Simulation summary

A (101) slab of tetragonal RhMo4V5 (P4/mmm, #123) (slab thickness = 5.9 Å) was studied in r2SCAN+SOC, where its surface formation energy equals 3.16 J/m².

Within r2SCAN, a (110) slab of cubic CrW (Pm-3m, #221) (slab thickness = 10.6 Å) is found to have a surface formation energy of 3.55 J/m².

Within MS-B86bl, the (10-10) surface of Sr6RhSb2 (P-62m) (22.5 Å film) (remark: doubtful: it includes the strain energy of another functional's geometry) is found to have a surface formation energy of 0.34 J/m².

Within r2SCAN+SOC, a (11-20) slab of trigonal ZnHgMg2S4 (P3m1, #156) (slab thickness = 6.0 Å) (remark: doubtful: it includes the strain energy of another functional's geometry) is found to have a surface formation energy of 0.51 J/m².